formula; symmetry; theory; result
scandium platinum silicide Sc2PtSi2; Immm, No. 71; r2SCAN; "Sc 3d partial density of states at the Fermi level per eV per Sc atom 0.98; Pt 5d partial density of states at the Fermi level per eV per Pt atom 0.30; Si 3p partial density of states at the Fermi level per eV per Si atom 0.21"
cesium sodium zirconium chloride Cs2NaZrCl6; Fm-3m, No. 225; r²SCAN+rVV10; on-site magnetic moment m_Zr 0.55 μ_B
Li-Gd-Au compound LiGdAu2; P6_3/mmc, No. 194; r2SCAN; E_form -0.7 eV atom⁻¹
Ag2Ni3F8; C2/m; r²SCAN+U; "average Bader charge of Ag 0.81 e; average Bader charge of Ni 1.48 e; average Bader charge of F -0.76 e"
KSn3Cl7; C2/m; r²SCAN+rVV10; "me* (14° from a*) 0.36 m0; electron effective mass me* along the b direction 0.53 m0; electron effective mass me* at 14° from c 1.7 m0"
ytterbium beryllium fluoride YbBeF4; P2_1/c, No. 14; r2SCAN; second-order elastic constant C46 -7.1 GPa
magnesium cobalt oxide MgCo4O8; C2/m, No. 12; r²SCAN+U; "average Bader charge of Mg 1.78 e; average Bader charge of Co 1.59 e; average Bader charge of O -1.02 e"
NaTl2IrCl6; Fm-3m; r²SCAN+rVV10 shifted to the HSE06 gap; "n∞ 2.00; high-frequency dielectric constant 4.01; n(589 nm) 2.06; Abbe value 27; absorption threshold for vertical transitions at α = 1 μm⁻¹ 3.46 eV; calculated offset of the absorption onset above the band gap 0.35 eV"
manganese rhodium telluride Mn2RhTe6; P-31m, No. 162; r²SCAN+rVV10; "principal EFG component Vzz at the Mn site 1.07 ×10²¹ V/m²; EFG asymmetry parameter η at the Mn site 0.00; magnitude of e²qQ/h at the Mn site 8.54 MHz; frequency of the uppermost Mn NQR line 2.56 MHz; principal EFG component Vzz at the Rh site 1.30 ×10²¹ V/m²; EFG asymmetry parameter η at the Rh site 0.00"
Ba-Sn compound BaSn4; Cmcm, No. 63; r2SCAN; "principal EFG component Vzz at the Ba site -0.61 ×10²¹ V/m²; EFG asymmetry parameter η at the Ba site 0.03; magnitude of e²qQ/h at the Ba site 3.49 MHz; frequency of the uppermost Ba NQR line 1.74 MHz"
Ba2ZnB2O6; R-3m, No. 166; r2SCAN; "occupation n_2p per O atom 5.2; occupied O 2p band centre relative to the VBM -2.49 eV"
Ti-Au-Ga compound Ti12AuGa3; Pmmm, No. 47; r2SCAN; "occupation n_4p per Ga atom 2.8; occupied Ga 4p band centre relative to EF -2.52 eV"